ωB97M-V//ωB97X-D3(BJ) predicts that ReS3⁻(g) → ReS2(g) + S⁻(g) (remark: not checked against measurements) has a dissociation energy (T = 0 K) of 6.14 eV.

ωB97M-V//ωB97X-D3(BJ) predicts that removal of one neutral SiH3 fragment from the free Sb(SiH3)3⁻ ion to leave Sb(SiH3)2⁻ (remark: not checked against measurements) has a dissociation energy (T = 0 K) of 0.75 eV.

ωB97M-V//ωB97X-D3(BJ) predicts that S(O)H⁻(g) → SH(g) + O⁻(g) (remark: not checked against measurements) has a dissociation energy (T = 0 K) of 3.98 eV.

ωB97M-V//ωB97X-D3(BJ) gives the gas-phase dissociation Ru(NH2)⁺ → Ru + NH2⁺ (remark: not checked against measurements; an atom's spin-orbit lowering may be too small) a dissociation energy (T = 0 K) of 6.62 eV.

ωB97M-V//ωB97X-D3(BJ) gives the gas-phase dissociation MoO2MeCl⁻ → MoO2Cl⁻ + CH3 (remark: not checked against measurements; a ground state's spin is unsure) a dissociation energy (T = 0 K) of 2.64 eV.

ωB97M-V//ωB97X-D3(BJ) gives the gas-phase dissociation GaCl(OiPr)⁻ → Ga(OiPr) + Cl⁻ (remark: not checked against measurements) a dissociation energy (T = 0 K) of 1.29 eV.

ωB97M-V//ωB97X-D3(BJ) gives the gas-phase dissociation NiI⁺ → Ni + I⁺ (remark: not checked against measurements; includes a large, rough spin-orbit shift; the double hybrid and the other functionals disagree; a ground state's spin is unsure) a dissociation energy (T = 0 K) of 4.69 eV.

ωB97M-V//ωB97X-D3(BJ) predicts that the gas-phase fragmentation of the BaO anion to O⁻ and neutral Ba (remark: not checked against measurements) has a dissociation energy (T = 0 K) of 4.39 eV.

ωB97M-V//ωB97X-D3(BJ) predicts that the gas-phase dissociation Ni(MeCp)H⁺ → Ni(MeCp)⁺ + H (remark: not checked against measurements; a ground state's spin is unsure) has a dissociation energy (T = 0 K) of 1.86 eV.

ωB97M-V//ωB97X-D3(BJ) gives the gas-phase dissociation Cu(NEt2)⁺ → Cu⁺ + NEt2 (remark: not checked against measurements) a dissociation energy (T = 0 K) of 3.14 eV.

ωB97M-V//ωB97X-D3(BJ) predicts that the gas-phase Cl-loss channel [ScCl2Br]⁺ → [ScClBr]⁺ + Cl (remark: not checked against measurements) has a dissociation energy (T = 0 K) of 1.78 eV.

ωB97M-V//ωB97X-D3(BJ) predicts that the gas-phase dissociation i-C3F7CN⁻ (much stretched) → i-C3F7 + CN⁻ (parent molecule: heptafluoroisobutyronitrile) (remark: not checked against measurements) has a dissociation energy (T = 0 K) of 1.97 eV.

ωB97M-V//ωB97X-D3(BJ) predicts that the gas-phase dissociation MoCl3(OEt)⁺ → MoCl2(OEt)⁺ + Cl (remark: not checked against measurements) has a dissociation energy (T = 0 K) of 3.19 eV.

ωB97M-V//ωB97X-D3(BJ) predicts that the gas-phase dissociation In(OiPr)⁻ → In + OiPr⁻ (remark: not checked against measurements) has a dissociation energy (T = 0 K) of 1.89 eV.

ωB97M-V//ωB97X-D3(BJ) gives the gas-phase dissociation NiF(dmap)⁻ → Ni(dmap)⁻ + F (dmap: 1-dimethylamino-2-propoxo) (remark: not checked against measurements; a ground state's spin is unsure) a dissociation energy (T = 0 K) of 5.83 eV.

ωB97M-V//ωB97X-D3(BJ) gives formation of the O⁺ fragment ion from gaseous BiOCl⁺ by neutral loss of BiCl (remark: not checked against measurements) a dissociation energy (T = 0 K) of 7.55 eV.

ωB97M-V//ωB97X-D3(BJ) gives the gas-phase reaction ReO(OH)⁻ → ReO + OH⁻ (remark: not checked against measurements; a ground state's spin is unsure; lacks the spin-orbit correction) a dissociation energy (T = 0 K) of 4.90 eV.

ωB97M-V//ωB97X-D3(BJ) gives formation of the Cl⁺ fragment ion from gaseous IrCl2Br⁺ by neutral loss of IrClBr (remark: not checked against measurements; a ground state's spin is unsure) a dissociation energy (T = 0 K) of 5.80 eV.

ωB97M-V//ωB97X-D3(BJ) gives removal of one neutral CO fragment from the free Mo(CO)4(PF3)⁻ ion to leave Mo(CO)3(PF3)⁻ (remark: not checked against measurements) a dissociation energy (T = 0 K) of 1.82 eV.

ωB97M-V//ωB97X-D3(BJ) gives the splitting of a free, rearranged TeO2Cl⁺ ion into neutral TeO2 and a singly charged chlorine cation (remark: not checked against measurements; unsure, as CCSD(T) disagrees) a dissociation energy (T = 0 K) of 4.83 eV.

ωB97M-V//ωB97X-D3(BJ) predicts that the gas-phase reaction Hf(SH)2⁻ → Hf(SH) + SH⁻ (remark: not checked against measurements) has a dissociation energy (T = 0 K) of 2.95 eV.

ωB97M-V//ωB97X-D3(BJ) gives the gas-phase dissociation Zr(allyl)Cl3⁺ → Zr(allyl)Cl2⁺ + Cl (remark: not checked against measurements) a dissociation energy (T = 0 K) of 2.83 eV.

ωB97M-V//ωB97X-D3(BJ) gives the gas-phase dissociation TiF4(C2H4)⁻ (in loosely held pieces) → TiF3(C2H4) + F⁻ (remark: not checked against measurements) a dissociation energy (T = 0 K) of 3.58 eV.

ωB97M-V//ωB97X-D3(BJ) predicts that the gas-phase dissociation IrOF⁺ → IrF + O⁺ (remark: not checked against measurements; includes a large, rough spin-orbit shift) has a dissociation energy (T = 0 K) of 8.72 eV.